DFT results

Within HSE06 on r2SCAN geometries, an O atom (bonded to 1 In and 3 Zn; 3.63 Å from the defect) at interstitial H (charge +1; as a hydroxyl; nearest metals Ga at 2.4 Å, In at 2.5 Å, In at 2.7 Å, In at 2.9 Å and In at 3.0 Å) in a-InGaZnO4 (remark: such values missed their lab check; a learned potential made the glass; the sign means little, as η is near 1) is found to have a quadrupole coupling C_Q of ¹⁷O of 2.49 MHz.